First-principles data

Crystal, Symmetry, Case, Method, Remark, Result
SnGePCl, -, "sheet, +2.25% biaxial strain in its plane", GGA-PBE, doubtful, hole mass (harmonic mean over directions) 0.395 m_e
orthorhombic silicon disulfide, No. 72, under uniaxial strain of -0.75% in the [010] direction, PBE+D3, -, "hole mass (harmonic mean over directions) 1.574 m_e; energy relative to the unstrained cell 0.035 meV/atom; uniaxial stress, positive in tension -0.060 GPa"
In4GaAlP6, Cm, +1.5% uniaxial strain along [100], GGA-PBE, -, "hole mass (harmonic mean over directions) 0.146 m_e; energy relative to the unstrained cell 1.268 meV/atom; uniaxial stress, positive in tension 1.068 GPa"
InGa₂Al₃P₆, No. 8, under uniaxial strain of +1.6% in the [001] direction, PBEsol+D3, -, hole mass (harmonic mean over directions) 0.279 m_e
W₄S₃Se₅, No. 156, ε_biax = -2% in the (0001) plane, rev-vdW-DF2, -, "hole mass (harmonic mean over directions) 1.088 m_e; energy relative to the unstrained cell 13.00 meV/atom; mean in-plane stress, positive in tension -5.389 GPa"
aluminium phosphate, No. 82, ε_biax = -1.5% in the (001) plane, GGA-PBEsol, doubtful, hole mass (harmonic mean over directions) 5.065 m_e
SnSiO₄, No. 82, ε_biax = +0.5% in the (110) plane, PBE+D3(BJ), doubtful, hole mass (harmonic mean over directions) 4.579 m_e
Pb₂SnTiO₆, No. 225, "under biaxial strain of -2.25% in the (001) plane, other dimensions fixed", r2SCAN+SOC, -, "hole mass (harmonic mean over directions) 0.492 m_e; energy relative to the unstrained cell 18.57 meV/atom; mean in-plane stress, positive in tension -10.96 GPa"
HfSnGe₂O₈, No. 82, -, GGA-PBE, doubtful, hole mass (harmonic mean over directions) 4.934 m_e
MgGe3Zn2O6, P3m1, -, GGA-PBE, -, hole mass (harmonic mean over directions) 0.955 m_e
HfZr2O6, Immm, at 8 GPa, GGA-PBEsol, doubtful, hole mass (harmonic mean over directions) 0.699 m_e
In₆TeSSe₄, No. 8, -, optB88-vdW, -, hole mass (harmonic mean over directions) 0.259 m_e
BAlAsBi, No. 160, -, MS2, -, hole mass (harmonic mean over directions) 0.118 m_e
Y₃ScIn₄B₄N₁₂, No. 156, -, GGA-PBEsol, doubtful, hole mass (harmonic mean over directions) 3.129 m_e
SiGe₃O₈, No. 12, -, optB86b-vdW+U, -, hole mass (harmonic mean over directions) 1.323 m_e
Ge7Si3, R3m, at 2 GPa, rSCAN, -, hole mass (harmonic mean over directions) 0.127 m_e
zinc-blende AlAs, F-43m, "+1% biaxial strain in the (001) plane, other dimensions held", WC, -, "hole mass (harmonic mean over directions) 0.220 m_e; energy relative to the unstrained cell 2.220 meV/atom; mean in-plane stress, positive in tension 1.565 GPa"
In₄AlP₅, No. 160, under uniaxial strain of -1% in the [0001] direction, GGA-PBEsol, -, "hole mass (harmonic mean over directions) 0.178 m_e; energy relative to the unstrained cell 0.884 meV/atom; uniaxial stress, positive in tension -1.142 GPa"
HfZr₃S₈, -, sheet, r2SCAN meta-GGA, -, hole mass (harmonic mean over directions) 0.279 m_e
Y₃AlO₆, No. 146, -, mBJ, doubtful, hole mass (harmonic mean over directions) 2.721 m_e
AlB2N3, Cmc21, at 8 GPa, optB88-vdW, doubtful, hole mass (harmonic mean over directions) 1.137 m_e
KScHf2O6, Amm2, at 15 GPa, GGA-PBEsol, -, hole mass (harmonic mean over directions) 1.663 m_e
Al₃PAs₂, No. 36, under uniaxial strain of +1.5% in the [010] direction, rSCAN, -, "hole mass (harmonic mean over directions) 0.367 m_e; energy relative to the unstrained cell 1.912 meV/atom; uniaxial stress, positive in tension 1.867 GPa"
germania, No. 56, ε_biax = +1.5% in the (001) plane, r2SCAN meta-GGA, doubtful, hole mass (harmonic mean over directions) 2.698 m_e